Task: estimate the DFT (PBEsol) result for the (331) Nb₃Ni₃C surface [Fd3̄m, no. 227] (spin-paired calculation).
Answer: surface energy 2.72 J/m²